With DFT (PBEsol), we obtain for Sc3InS6 (space group R3) a reciprocal of the direction-averaged inverse hole effective mass of 0.468 mₑ, a Voigt–Reuss–Hill shear modulus of 30.82 GPa, a Young's modulus (Voigt–Reuss–Hill average) of 82.49 GPa, a C$_{11}$ of 125.0 GPa and a C$_{12}$ of 68.00 GPa.

With DFT (PBEsol), we obtain for tetragonal AlZn$_2$MgCa (space group I$\bar{4}$m2, #119) (under biaxial strain of -1.5% in the (001) plane) a DOS within ~0.2 eV of E$_F$ of 0.508 states/eV per atom and an average in-plane stress (σ$_{xx}$ + σ$_{yy}$)/2 (tensile > 0) of -0.943 GPa.

Calculations on tetragonal VLuSe$_4$ (space group I4$_1$/a, #88) with HSE06 hybrid DFT yield a formation energy of -0.98 eV/atom.

With DFT (PBEsol), we obtain for tetragonal NiPdCaP$_2$ (space group I$\bar{4}$m2, #119) a C$_{33}$ of 232.4 GPa, a C$_{44}$ of 71.28 GPa, a ν$_{VRH}$ of 0.297, a longitudinal sound velocity v$_l$ (polycrystalline) of 5.977 km s⁻¹, a polycrystalline shear wave velocity of 3.213 km s⁻¹ and a Debye temperature from elastic constants of 432.1 K.

Calculations on trigonal V$_2$WSiC$_4$ (space group P3m1, #156) with DFT (PBEsol) yield a K$_0$ of 227 GPa.

Calculations on rhombohedral LaNa$_2$KI$_6$ (space group R3, #146) (under biaxial strain of +1.5% in the (0001) plane) with DFT (PBEsol) yield a lowest zone-center optical phonon frequency (negative if imaginary) of 27.83 cm⁻¹, an average electronic part of the relative permittivity of 3.515, a long-wavelength refractive index n$_∞$ averaged over polarisation directions of 1.875 and an optical anisotropy Δn (n$_e$ − n$_o$) of 0.008.

Calculations on orthorhombic Y$_2$GeO$_5$ (space group Cmc2$_1$, #36) with DFT (PBEsol) yield a calculated energy gap of 2.27 eV.

Calculations on rhombohedral SrAg$_4$P$_2$ (space group R$\bar{3}$m, #166) with DFT (PBEsol) yield a volume per atom of 19.0 Å³/atom.